low-density amorphous InGaZnO4 (4.75 g/cm³), O atom (bonded to 1 In and 2 Zn; 3.43 Å from the defect) at an O vacancy (charge 0; the missing O was bonded to 1 In, 1 Ga and 1 Zn; nearest metals In at 1.5 Å, Zn at 1.7 Å, Ga at 2.7 Å, Zn at 2.9 Å and Zn at 3.5 Å) | r²SCAN (remark: such values missed their lab check; a learned potential made the glass; includes a lasting rearrangement of the glass; the sign means little, as η is near 1) | oxygen-17 quadrupolar coupling C_Q 4.73 MHz | asymmetry ηQ of the quadrupole coupling tensor 0.94